Simulation summary

Within DFT-r2SCAN, Ag3CuRh [Cm] is found to have a mass density of 10.56 g/cc, a nearest-neighbor distance averaged over all atoms of 2.738 angstrom, a cell length a of 8.721 angstrom, a unit-cell edge length b of 3.971 angstrom, a lattice constant c of 6.198 angstrom and a lattice angle β of the conventional cell of 134.1 deg.
HfZrS3Se [P3m1] was studied in r2SCAN+rVV10, where its mass density equals 5.284 g/cc, its nearest-neighbor distance averaged over all atoms equals 2.575 angstrom, its cell length a equals 3.682 angstrom, its lattice constant c equals 11.90 angstrom and its avg. NN distance at the Hf site (6 neighbors) equals 2.603 angstrom.
Pd2La2O3N [Fmmm] was studied in DFT-r2SCAN, where its mass density equals 7.998 g/cc, its nearest-neighbor distance averaged over all atoms equals 2.204 angstrom, its cell length a equals 6.744 angstrom, its unit-cell edge length b equals 8.224 angstrom, its lattice constant c equals 8.274 angstrom and its avg. NN distance at the Pd site (4 neighbors) equals 2.062 angstrom.
Al2ScN3 [Immm] was studied in DFT-r2SCAN, where its mass density equals 4.149 g/cc, its nearest-neighbor distance averaged over all atoms equals 2.040 angstrom, its cell length a equals 2.955 angstrom, its unit-cell edge length b equals 4.300 angstrom, its lattice constant c equals 8.878 angstrom and its avg. NN distance at the Al site (6 neighbors) equals 2.084 angstrom.
Ni2Ag3 [R-3m] was studied in DFT-r2SCAN, where its mass density equals 10.05 g/cc, its nearest-neighbor distance averaged over all atoms equals 2.678 angstrom, its cell length a equals 2.753 angstrom, its lattice constant c equals 33.30 angstrom and its avg. NN distance at the Ag site (12 neighbors) equals 2.760 angstrom.
CuCd5Pd2 [Cmmm] was studied in DFT-r2SCAN, where its mass density equals 9.956 g/cc, its nearest-neighbor distance averaged over all atoms equals 2.855 angstrom, its cell length a equals 5.986 angstrom, its unit-cell edge length b equals 7.703 angstrom, its lattice constant c equals 6.065 angstrom and its avg. NN distance at the Cu site (12 neighbors) equals 2.896 angstrom.
Within DFT-HSE06, Ca6SeS4 [C2/m] is found to have a mass density of 2.639 g/cc, a nearest-neighbor distance averaged over all atoms of 2.848 angstrom, a cell length a of 6.998 angstrom, a unit-cell edge length b of 12.19 angstrom, a lattice constant c of 6.997 angstrom and a lattice angle β of the conventional cell of 109.2 deg.
EuAgTeF [P4/nmm] was studied in DFT-PBEsol, where its mass density equals 7.990 g/cc, its nearest-neighbor distance averaged over all atoms equals 2.683 angstrom, its cell length a equals 4.224 angstrom, its lattice constant c equals 9.468 angstrom and its avg. NN distance at the Te site (4 neighbors) equals 2.859 angstrom.
Within DFT-r2SCAN, CdSr2Ba [I4/mmm] is found to have a mass density of 3.763 g/cc, a nearest-neighbor distance averaged over all atoms of 3.720 angstrom, a cell length a of 5.937 angstrom, a lattice constant c of 21.29 angstrom and an avg. NN distance at the Cd site (8 neighbors) of 3.569 angstrom.
Ba2NaSbO [P4/mmm] was studied in DFT-HSE06, where its mass density equals 5.065 g/cc, its nearest-neighbor distance averaged over all atoms equals 2.792 angstrom, its cell length a equals 5.383 angstrom, its lattice constant c equals 4.926 angstrom and its avg. NN distance at the Na site (2 neighbors) equals 2.463 angstrom.
Within DFT-r2SCAN, Zr2TiPt [P4/mmm] is found to have a mass density of 9.207 g/cc, a nearest-neighbor distance averaged over all atoms of 2.902 angstrom, a cell length a of 3.337 angstrom, a lattice constant c of 6.891 angstrom and an avg. NN distance at the Pt site (8 neighbors) of 2.882 angstrom.
ordered Hf0.5Zr0.5Mg5 [C2/m] was studied in DFT-r2SCAN, where its mass density equals 3.219 g/cc, its nearest-neighbor distance averaged over all atoms equals 3.052 angstrom, its mean interatomic distance between hafnium and its 12 nearest neighbouring atoms equals 3.144 angstrom and its mean interatomic distance between zirconium and its 12 nearest neighbouring atoms equals 3.149 angstrom.
In3AlBa2Se4Te4 [Pm] was studied in DFT-r2SCAN, where its mass density equals 4.965 g/cc, its nearest-neighbor distance averaged over all atoms equals 2.728 angstrom, its cell length a equals 6.846 angstrom, its unit-cell edge length b equals 12.01 angstrom, its lattice constant c equals 6.880 angstrom and its lattice angle β of the conventional cell equals 119.5 deg.
Within DFT-r2SCAN, Y2PtAu [P4/mmm] is found to have a mass density of 10.71 g/cc, a nearest-neighbor distance averaged over all atoms of 3.039 angstrom, a cell length a of 3.525 angstrom, a lattice constant c of 7.110 angstrom and an avg. NN distance at the Y site (14 neighbors) of 3.265 angstrom.
Mg6CdZn2W3 [Fmmm] was studied in DFT-r2SCAN, where its mass density equals 7.568 g/cc, its nearest-neighbor distance averaged over all atoms equals 2.771 angstrom, its cell length a equals 5.654 angstrom, its unit-cell edge length b equals 8.624 angstrom, its lattice constant c equals 16.93 angstrom and its avg. NN distance at the Mg site (12 neighbors) equals 2.901 angstrom.
Within DFT-r2SCAN, Al2B2PAs3 [Cm] is found to have a mass density of 3.927 g/cc, a nearest-neighbor distance averaged over all atoms of 2.164 angstrom, a cell length a of 13.37 angstrom, a unit-cell edge length b of 3.633 angstrom, a lattice constant c of 6.429 angstrom and a lattice angle β of the conventional cell of 116.1 deg.
Ni2MnO6 [P-31m] was studied in r2SCAN+rVV10, where its mass density equals 5.001 g/cc, its nearest-neighbor distance averaged over all atoms equals 1.865 angstrom, its cell length a equals 4.839 angstrom and its mean interatomic distance between nickel and its 6 nearest neighbouring atoms equals 1.863 angstrom.
Within DFT-r2SCAN, Pb2AgYS4 [P2/m] is found to have a mass density of 6.406 g/cc, a nearest-neighbor distance averaged over all atoms of 2.823 angstrom, a cell length a of 6.966 angstrom, a unit-cell edge length b of 4.065 angstrom, a lattice constant c of 7.168 angstrom and a lattice angle β of the conventional cell of 109.2 deg.
In2Au2MgCa [P-3m1] was studied in DFT-r2SCAN, where its mass density equals 8.513 g/cc, its nearest-neighbor distance averaged over all atoms equals 2.894 angstrom, its cell length a equals 4.721 angstrom, its lattice constant c equals 6.952 angstrom and its avg. NN distance at the Ca site (14 neighbors) equals 3.373 angstrom.
Within DFT-r2SCAN, HfZrB4 [Pmma] (2 + 2 superlattice) is found to have a mass density of 8.588 g/cc, a nearest-neighbor distance averaged over all atoms of 2.049 angstrom, a cell length a of 5.459 angstrom, a unit-cell edge length b of 3.517 angstrom, a lattice constant c of 6.303 angstrom and a mean interatomic distance between zirconium and its 12 nearest neighbouring atoms of 2.534 angstrom.
Within DFT-r2SCAN, ordered MgSe0.5Te0.5 [R3m] is found to have a mass density of 3.556 g/cc, a nearest-neighbor distance averaged over all atoms of 2.631 angstrom, a cell length a of 4.379 angstrom, a lattice constant c of 21.52 angstrom and a shortest Mg–X distance (X any atom) of 2.572 angstrom.
Li3TaSe4 [P-43m] was studied in DFT-HSE06, where its mass density equals 3.460 g/cc, its nearest-neighbor distance averaged over all atoms equals 2.481 angstrom, its cell length a equals 6.287 angstrom and its avg. NN distance at the Se site (4 neighbors) equals 2.571 angstrom.
SnPb5O8 [P-1] was studied in r2SCAN+rVV10, where its mass density equals 8.604 g/cc, its nearest-neighbor distance averaged over all atoms equals 2.127 angstrom, its cell length a equals 5.165 angstrom, its unit-cell edge length b equals 5.800 angstrom, its lattice constant c equals 8.340 angstrom and its mean interatomic distance between tin and its 3 nearest neighbouring atoms equals 2.059 angstrom.
SnAu2 [P4/nmm] was studied in DFT-PBEsol, where its mass density equals 14.16 g/cc, its nearest-neighbor distance averaged over all atoms equals 2.761 angstrom, its cell length a equals 4.212 angstrom, its lattice constant c equals 6.779 angstrom and its first-shell ⟨d⟩ at the Au site equals 2.928 angstrom.